First-principles data

Formula  Case  Theory  Remark  Log10 of the equilibrium fractional coverage by the intact molecule, ignoring reactions (250 °C)
a-HfO₂ with a surface OH coverage of 6.7 per nm²  ZrCl4 adsorbed on a full inhibitor layer of aniline (bound by aniline + OH* → C6H6N* + H2O; 4.2 per nm²), supercell area 1.19 nm², p_gas = 10 Pa  transition-state theory on optB88-vdW//r2SCAN+rVV10  not checked against measurements; one patch of a glass that a learned potential made; with estimated vibrations  -7.9